{"compound": "bare Ru(0001) slab", "system": "full inhibitor layer of butyltrihydroxysilane (bound by Si(nBu)(OH)3 → SiC4H11O3* + ½ H2), A = 1.57 nm², θ = 5.1 molecules nm⁻²", "method": "optB88-vdW//r2SCAN+rVV10", "remark": "r2SCAN+rVV10 missed its lab check on layers' densities and losses", "mean reaction energy per molecule [eV]": -2.10, "reaction energy of putting back the most weakly held molecule [eV]": -2.15}
{"compound": "bare W(110) slab", "system": "full inhibitor layer of chlorotrimethylsilane (bound by SiMe3Cl → SiC3H9* + Cl*), A = 1.48 nm², θ = 2.0 molecules nm⁻²", "method": "r2SCAN+rVV10", "remark": "this method missed its lab check on layers' densities and losses; its electronic state is in doubt", "mean reaction energy per molecule [eV]": -2.44, "reaction energy of putting back the most weakly held molecule [eV]": -2.42}
{"compound": "bare Cu(111) slab", "system": "full inhibitor layer of acetic acid (bound by AcOH → C2H3O2* + ½ H2), A = 1.48 nm², θ = 6.7 molecules nm⁻²", "method": "RPBE//r2SCAN+rVV10", "remark": "r2SCAN+rVV10 missed its lab check on layers' densities and losses", "mean reaction energy per molecule [eV]": 0.50, "reaction energy of putting back the most weakly held molecule [eV]": 1.10}
{"compound": "OH-terminated amorphous SiO2 (4.1 OH nm⁻²)", "system": "full inhibitor layer of phenylphosphonic acid (bound by PhPO3H2 + OH* → PC6H6O3* + H2O), A = 1.45 nm², θ = 3.4 molecules nm⁻²", "method": "HSE06-D3(BJ)//r2SCAN+rVV10", "remark": "r2SCAN+rVV10 missed its lab check on layers' densities and losses; one patch of a glass that a learned potential made; the slab has a lower form", "mean reaction energy per molecule [eV]": -0.91, "reaction energy of putting back the most weakly held molecule [eV]": -0.57}